[PET-MAD-S 1.6 (machine-learned potential)] AgAl2SiSr (Imm2), (010)-oriented surface, 10.9 Å slab: surface energy = 0.97 J/m2
[DFT (PBEsol)] chalcopyrite As2GeZn, Bi_Ge, site fraction 1/8: substitution energy = 1.22 eV
[r2SCAN+D3(BJ)] S4SiSn3Te4 (P1): mean electron mass = 0.57 m_e
[hybrid DFT (HSE06)] CoPtNi2Al2 (P4mm), Ru substituting for Co, 1 in 4 (remark: doubtful: it includes the strain energy of another functional's geometry): substitution energy = 0.41 eV
[DFT (LDA)] AlGa3Te3S (Cm): calculated band gap = 0.68 eV
[MACE-MPA-0+D3(BJ) (machine-learned potential)] BaF6V (R-3m): volume = 14.8 Å³/atom
[rev-vdW-DF2] GeSe3Sn (P2_1/c): energy of formation = -0.32 eV/atom
[DFT (r2SCAN)] AlGa3V8 (Immm): density = 6.456 g/cm³, mean distance to the nearest neighbour = 2.552 Å, lattice constant a = 4.415 Å, lattice constant b = 8.496 Å, lattice constant c = 8.828 Å, mean distance from Ga to its 10 nearest neighbours = 2.687 Å
[hybrid DFT (HSE06)] B2Ta (P-3m1), Rh_Ta, site fraction 1/18: density of states within about 0.4 eV of the Fermi level = 0.225 states/eV per atom
[hybrid DFT (HSE06)] Au5Ag4In3 (Cm), neutral In vacancy (next to 3 Ag, 3 Au and 6 In), 36-atom cell (remark: doubtful: a label or description may not fit the structure that was computed): density of states within about 0.4 eV of the Fermi level = 0.236 states/eV per atom
[DFT (PBEsol)] Co5MoTi6 (Immm): energy of formation = -0.39 eV/atom
[PET-OMAD-S (machine-learned potential)] Mo3Nb3W2 (P-1) (remark: without LO-TO splitting): top optical phonon = 258 cm-1
[hybrid DFT (HSE06)] Al15Ga6P19Si2 (Cm), short dopant–dopant distance: calculated widest gap near the Fermi level = 0.832 eV, calculated gap between filled and empty levels = 0.000 eV
[vdW-DF2] Co2PdNi (P-6m2), (11-20) surface, 3.8 Å film: density of states within about 0.2 eV of the Fermi level = 1.528 states/eV per atom, spin polarisation near the Fermi level = -76.98 %, largest spin moment on one atom = 1.964 μB
[DFT (LDA)] HfS (I4_1md), (110)-oriented surface, 13.1 Å slab (remark: doubtful: it includes the strain energy of another functional's geometry): surface energy = 2.13 J/m2
[DFT (r2SCAN)] Al7InP8 (Cm), Ge_P (site 4 of 8), site fraction 1/24: calculated widest gap near the Fermi level = 1.212 eV, calculated gap between filled and empty levels = 0.000 eV